Calculated properties

| crystal | symmetry | theory | enthalpy of formation [eV atom⁻¹] |
|---|---|---|---|
| La4RhCu3 | Pmm2 | DFT (r2SCAN) | -0.32 |